First-principles data

AlPdSr$_{2}$ in R3m / r2SCAN+rVV10 / minimum Pd–Al interatomic distance 2.53 Å / minimum Sr–Pd interatomic distance 3.31 Å / minimum Sr–Al interatomic distance 3.33 Å
In$_{5}$AgTe$_{8}$ in P$\bar{4}$2m / r2SCAN+rVV10 / minimum In–Te interatomic distance 2.77 Å / minimum Ag–Te interatomic distance 2.78 Å
Ti$_{8}$GaN$_{4}$ in I4/m / r²SCAN / minimum Ti–N interatomic distance 2.03 Å / minimum Ga–Ti interatomic distance 2.87 Å
V$_{4}$Mg$_{2}$O$_{9}$ in C2/c / r2SCAN+U / minimum V–O interatomic distance 1.85 Å / minimum Mg–O interatomic distance 2.00 Å
AgC2S2O6F6 in P-1 / r2SCAN+rVV10 / minimum C–F interatomic distance 1.33 Å / minimum S–O interatomic distance 1.44 Å / minimum Ag–O interatomic distance 2.17 Å
quadruple perovskite Mn$_{7}$BiO$_{12}$ in Cm / r2SCAN+U / minimum Mn–O interatomic distance 1.92 Å / minimum Bi–O interatomic distance 2.33 Å
Ca3Mo2O7 in Cc / r2SCAN+U / minimum Mo–O interatomic distance 1.99 Å / minimum Ca–O interatomic distance 2.27 Å
GaCu$_{2}$RuSc$_{4}$ in R$\bar{3}$m / r²SCAN / minimum Sc–Ru interatomic distance 2.72 Å / minimum Sc–Cu interatomic distance 2.77 Å / minimum Sc–Ga interatomic distance 2.85 Å
ZrTeSe in C2/m / r2SCAN+rVV10 / minimum Zr–Se interatomic distance 2.68 Å / minimum Zr–Te interatomic distance 2.91 Å
VCoSe$_{4}$ in Cm / r2SCAN+rVV10 / minimum V–Se interatomic distance 2.31 Å / minimum Co–Se interatomic distance 2.36 Å
Tl3TiCl7 in Cm / r2SCAN+rVV10 / minimum Ti–Cl interatomic distance 2.33 Å / minimum Tl–Cl interatomic distance 2.76 Å
Bi3Te2S in P-3m1 / r2SCAN+rVV10 / minimum Bi–S interatomic distance 2.78 Å / nearest-neighbour Bi–Bi distance 3.02 Å / minimum Bi–Te interatomic distance 3.06 Å
Pt$_{2}$RhTi in P4/mmm / r²SCAN / nearest-neighbour Pt–Pt distance 2.73 Å / minimum Ti–Rh interatomic distance 2.73 Å
AgCoF5 in C2/c / r2SCAN+U / minimum Co–F interatomic distance 1.84 Å / minimum Ag–F interatomic distance 2.09 Å
BaSb$_{2}$O$_{6}$ (barium antimonate) in P$\bar{3}$1m / r²SCAN / minimum Sb–O interatomic distance 2.00 Å / minimum Ba–O interatomic distance 2.72 Å
Ta$_{2}$Mn$_{4}$O$_{9}$ in P$\bar{3}$c1 / r2SCAN+U / minimum Ta–O interatomic distance 1.90 Å / minimum Mn–O interatomic distance 2.09 Å